Calculated properties

According to RPBE, Ta replacing W in WAl4 [I4/m, no. 87] (site fraction 1/5) has an average DOS within approximately ±0.4 eV of the Fermi level of 0.462 states/eV per atom.
According to DFT (PBEsol), Cd replacing In (next to 3 As and 3 P) in In3P2As [P-3m1, no. 164] (dopant: Cd, 16.7%) has an average DOS within approximately ±0.4 eV of the Fermi level of 0.464 states/eV per atom.
According to DFT-LDA, Ta2MoC3 [C2/m] has an average DOS within approximately ±0.4 eV of the Fermi level of 0.392 states/eV per atom.
At the DFT (PBEsol) level, a sheet of SbVTeSe3 shows an average DOS within approximately ±0.4 eV of the Fermi level of 0.502 states/eV per atom, a spin polarization around the Fermi energy of 40.13 %, a maximum atom-resolved spin moment of 1.081 Bohr magnetons and a mixing energy relative to isostructural SbVSe4 and SbVTe4 sheets of -0.585 meV atom⁻¹.